First-principles data

1. fluorinated m-HfO2(001) with 7.6 bridging F/nm², surface Hf atom (bonded to 4 O and 2 F, and to F of the adsorbate; 1.1 Å below the adsorbate-free surface's top heavy atom) beside intact adsorbed CHF3, adsorbate coverage of 0.95 per nm²: HSE06 ΔSCF on r²SCAN+rVV10 geometries (remark: its lab check passed, but had no case like this; one of several forms of this termination; the surface is metastable, as it has a lower form; its calibration, in a metal, may not carry over; less sure for a transition metal in a compound) Hf 4f7/2 core-level binding energy (CLBE, from the surface's pre-adsorption vacuum level, aligned to one measured peak) 22.83 eV